DFT-HSE06 gives an Al atom (bonded to 3 O at 1.81 to 1.84 Å and 1 Hf at 2.90 Å; 1.6 Å from the defect's centre; 1.2 Å into the amorphous Al2O3 from the interface) at an O vacancy (charge 0; 0.5 Å into the amorphous Al2O3 from the interface) in a stack of a-HfO2/a-Al2O3 stack (remark: one small model of the interface) a q_Al (IAO, ground state) of 0.70 e.

DFT-HSE06 gives an Al atom (bonded to 4 O at 1.74 to 1.79 Å; 4.3 Å into the amorphous Al2O3 from the interface) in a stack of Al2O3 on arsenic-terminated (001) GaAs (remark: one small model of the interface) a q_Al (IAO, ground state) of 1.33 e.